Computed values

According to DFT (r2SCAN), Al16Co3Y4 (#123) has an average imaginary part of the interband relative permittivity (800–2500 nm) of 34.
According to DFT (r2SCAN), HfFe6Ge6-type LuSn6V6 has an average imaginary part of the interband relative permittivity (800–2500 nm) of 39.